Crystal & Case & Theory & Remark & Relative Gibbs energy of the pre-reactive complex (25 °C, separated reactants as zero) [kJ/mol] & ΔG‡(TS1) vs. separated reactants (Ge–O formation + H transfer, 25 °C) [kJ/mol] & Free energy of intermediate 1 (adduct) at 25 °C with respect to the separated reactants [kJ/mol] & ΔG(TS2) vs. separated reactants (Ge–Ge cleavage, 2 H transfers, 25 °C) [kJ/mol] & Relative Gibbs energy ΔG of INT2 (bond cleaved, incoming group bound to the central atom, 25 °C, separated reactants as zero) [kJ/mol] & ΔG of the product complex vs. separated reactants (25 °C) [kJ/mol] \\
\hline
the aqueous cleavage of the Ge-Ge bond of Ge(OH)3-GeH3 (a cluster model of germanium) by acid hydrolysis with H3O⁺ & 3 further explicit waters, etchant at 1 mol/L, associative path & LC-ωPBE-D3(BJ)/SMD//B3LYP-D4 & this method missed its lab check; probably too high, as the hydronium must stay beside the bond & 22.7 & 47.1 & 50.6 & 222.9 & 221.1 & 42.1 \\